Computed values

[r²SCAN + SOC] ZrTiCoPd intermetallic (space group P4mm): magneto-crystalline anisotropy energy density K_MCA = -0.036 MJ/m³, E_MCA = -0.014 meV per magnetic atom
[r²SCAN + SOC] V₆CoRu₅ intermetallic (space group Immm): magneto-crystalline anisotropy energy density K_MCA = 0.059 MJ/m³, E_MCA = 0.0084 meV per magnetic atom, anisotropy field = 0.34 T, hardness parameter κ = 0.63, upper bound on (BH)_max = 37 kJ/m³
[r2SCAN meta-GGA] FePt₂Au intermetallic (space group R3̄m): Vzz at the Pt nucleus = 10.5 ×10²¹ V/m², quadrupole asymmetry parameter for platinum = 0.00, Vzz at the Au nucleus = 4.71 ×10²¹ V/m², quadrupole asymmetry parameter for gold = 0.00
[r²SCAN + SOC] MnPtGeO₆ (space group P3̄1c): local orbital moment on Mn for spin quantisation along the c axis = -0.006 μB, m_orb(Mn) for M ∥ [1 1̄ 0] = 0.010 μB
[r2SCAN meta-GGA] Sr₂CaPd₇Pt₂ intermetallic (space group R3̄m): Vzz at the Pt nucleus = -4.81 ×10²¹ V/m², quadrupole asymmetry parameter for platinum = 0.00
[r2SCAN meta-GGA] Rb₂IrBr₂F₄ (space group I4/mmm): modulus of the iridium nuclear quadrupole coupling e²Qq/h = 814 MHz, highest NQR transition frequency for Ir = 407 MHz
[r²SCAN+rVV10] MnIn2Se2S2 (space group C2): root-mean-square displacement of manganese atoms along a at 298 K = 0.118 Å, square root of the b-axis mean-square displacement of Mn at 298 K = 0.133 Å, u_rms,∥c(Mn, 298 K) = 0.126 Å, root-mean-square displacement of indium atoms along a at 298 K = 0.119 Å, square root of the b-axis mean-square displacement of In at 298 K = 0.117 Å, u_rms,∥c(In, 298 K) = 0.123 Å
[r²SCAN with HSE06 band edges] Sr₂NF (space group Fd3̄m), fluorine-on-nitrogen antisite defect, in the growth that favours it most (remark: further charges may be stable): formation energy (EF = Eg/2) = -0.09 eV